A 2D form of monoclinic ordered HfS<sub>1.5</sub>Se<sub>0.5</sub> (space group #6) (number of layers: 1) was studied in HSE06+D3, where its computed bandgap equals 1.73 eV.

Within r2SCAN meta-GGA, tetragonal Ni<sub>2</sub>TiSi<sub>3</sub> (space group #139) is found to have a ΔE<sub>f</sub> of -0.54 eV atom⁻¹.

Within DFT (PBEsol), W substituting for Ta in NaBi2TaO6 (space group R3) (1 in 4) is found to have a substitutional energy of 3.53 eV.

A neutral Cu-on-Mg antisite in orthorhombic Cu<sub>3</sub>Pd<sub>3</sub>Mg<sub>2</sub> (space group #47) (cell size N<sub>atoms</sub> = 32) was studied in HSE06 hybrid DFT, where its density of states N(E) averaged over approximately E<sub>F</sub> ± 0.4 eV equals 0.200 states/eV per atom.

Within HSEsol, the (100) surface of RbAg2Cl3 (space group Immm) (8.5 Å film) is found to have a computed minimum direct energy gap of 3.796 eV.

Within HSE06 hybrid DFT, the neutral Zr vacancy (site 1 of 2) in trigonal Zr<sub>2</sub>O (space group #149) (Zr-rich environment, 36 atoms per supercell) (remark: doubtful: it includes the strain energy of another functional's geometry) is found to have a ΔE<sub>f</sub> of 2.57 eV.

Within DFT (PBEsol), the (11-20) rhombohedral InScSe<sub>2</sub> surface (space group #166) (9.6 Å thin film) is found to have a conduction band minimum below the vacuum level of 3.74 eV.

the (100) tetragonal RhLaAsO surface (space group #129) (4.1 Å thin film) was studied in AM05, where its density of states N(E) averaged over approximately E<sub>F</sub> ± 0.2 eV equals 0.887 states/eV per atom.

Within HSE06 hybrid DFT, the neutral Zn vacancy (site 1 of 3) in tetragonal ordered LaZn<sub>2</sub>In<sub>0.5</sub>Ga<sub>1.5</sub> (space group #115) (30-atom supercell, referenced to the pure elements) (remark: doubtful: it includes the strain energy of another functional's geometry) is found to have a ΔE<sub>f</sub> of 1.56 eV.

Within optB88-vdW, monoclinic WNb<sub>2</sub>TaS<sub>2</sub>O<sub>6</sub> (space group #8) (remark: doubtful: it includes the strain energy of another functional's geometry) is found to have a ΔH<sub>mix</sub> relative to TaNb<sub>2</sub>WS<sub>8</sub> (Imm2) and TaNb<sub>2</sub>WO<sub>8</sub> (Imm2) of 16.12 meV atom⁻¹.

Within r2SCAN meta-GGA, the (11-20) hexagonal SrLiP surface (space group #194) (6.5 Å thin film) is found to have a surface energy σ of 1.01 J/m².

Within HISS, a neutral Te-on-Se antisite (site 2 of 4) in a sheet of PtHf<sub>2</sub>Se<sub>4</sub>Te<sub>2</sub> (cell size N<sub>atoms</sub> = 27) is found to have a computed largest energy gap near the Fermi level of 1.091 eV and a computed gap between the highest occupied and lowest unoccupied levels of 1.091 eV.